Computed values

(110)-oriented Nb₄VC₅ surface (No. 12), film thickness 5.9 Å by MACE-MPA-0 (machine-learned potential) -> surface energy per unit area 2.6 J m-2
(010)-oriented YbBr₂ surface (No. 58), film thickness 10.2 Å by DFT (PBEsol) -> surface energy per unit area 0.3 J m-2
(101̄1)-oriented Ni₂AuSn₂Sb₂ surface (No. 166), film thickness 3.7 Å by SG4 (remark: doubtful: it includes the strain energy of another functional's geometry) -> surface energy per unit area 0.7 J m-2
(110)-oriented pyrite-type GeN₂ surface, film thickness 6.6 Å by r2SCAN meta-GGA -> surface energy per unit area 2.7 J m-2
(112̄0)-oriented ordered Al₀.₅Ga₀.₅N surface (No. 156), film thickness 6.3 Å by PET-OMAD-S+D3(BJ) (machine-learned potential) -> surface energy per unit area 2.5 J m-2
(001)-oriented Nb₅Ru₆Pd surface (No. 71), film thickness 12.7 Å by DFT (PBEsol) -> surface energy per unit area 2.7 J m-2
Al5NAs4 (Cm), (010) surface, 3.8 Å film by PET-MAD-S 1.6 (machine-learned potential) -> surface energy per unit area 0.6 J m-2
(010)-oriented Mg₂PdAu₆ surface (No. 12), film thickness 7.9 Å by rev-vdW-DF2 (remark: doubtful: it includes the strain energy of another functional's geometry) -> surface energy per unit area 1.4 J m-2
TiZnGa (P-6m2), (11-20) surface, 8.4 Å film by PET-OMat-S (machine-learned potential) -> surface energy per unit area 1.3 J m-2
(100)-oriented La₂NBi surface (No. 129), film thickness 7.2 Å by BLYP (remark: doubtful: it includes the strain energy of another functional's geometry) -> surface energy per unit area 0.7 J m-2
Fe3Ga2 (R-3m), (11-20) surface, 8.1 Å film by r2SCAN meta-GGA (remark: doubtful: it includes the strain energy of another functional's geometry) -> surface energy per unit area 1.7 J m-2
clinocervantite (SbO₂), (001) surface, film thickness 9.1 Å by PET-OMat-S (machine-learned potential) -> surface energy per unit area 1.0 J m-2
(101̄0)-oriented HfNiAuAl surface (No. 164), film thickness 3.7 Å by r2SCAN+rVV10 -> surface energy per unit area 2.5 J m-2
(100)-oriented ScHfIr₂ surface (No. 139), film thickness 4.4 Å by BEEF-vdW (remark: doubtful: it includes the strain energy of another functional's geometry) -> surface energy per unit area 1.7 J m-2
TaAu5 (P4/mmm), (110) surface, 4.1 Å film by DFT-LDA (remark: doubtful: it includes the strain energy of another functional's geometry) -> surface energy per unit area 2.1 J m-2
(010)-oriented Cd₂HgSe₂Te surface (No. 44), film thickness 11.1 Å by HSE06 hybrid DFT -> surface energy per unit area 0.2 J m-2